Compound & Space group & System & Method & Result \\
\hline
Zn$_{2}$HgMg$_{2}$Se$_{5}$ & No. 119 & temperature: 300 & HSE & BTE-calculated κ$_{latt}$ in the direction of easiest heat flow at 300 K (DFT-HSE06) 4.23 W/(m·K); Tr(κ$_{L}$)/3 of the isotope-pure crystal at 300 K from the phonon Boltzmann equation with HSE06 3.60 W/(m·K); proportion of heat-carrying phonon scattering due to 4-phonon interactions at 300 K (Peierls-Boltzmann equation, HSE06 hybrid functional) 20.9 %; phonon mean free path at 50% cumulative lattice thermal conductivity at 300 K (BTE, HSE06) 25.4 nm; aa component of the lattice thermal conductivity tensor at 300 K (phonon Boltzmann equation, DFT-HSE06) 4.23 W/(m·K); κ$_{lat}$ along the b axis at 300 K from the phonon Boltzmann equation in HSE06 4.23 W/(m·K) \\
CdTe$_{2}$ & No. 205 & element: Te & r²SCAN+rVV10, harmonic & 1D u$_{rms}$(Te) at 298 K (r2SCAN+rVV10) 0.117 Å \\